| compound | space group | system | theory | result |
|---|---|---|---|---|
| Na2Mn2B2O7 | Cc | - | PBE+U | cell volume per atom 12.5 Å^3/atom |
| CaF2-type nickel disilicide | - | applied [001]–[110] shear of +3.6% | GFN1-xTB (tight binding) | strain energy Es 1.380 meV per atom; τ_shear 0.649 GPa |
| CsCl-type CuZr | - | - | r2SCAN | density of electronic states g(E) within roughly 0.2 eV on either side of the Fermi level 1.349 states/eV per atom; average vF 3.010 10⁵ m/s |
| RbV2O5 | Pmmn | - | SevenNet-0 (machine-learned potential) | cell volume per atom 16.7 Å^3/atom |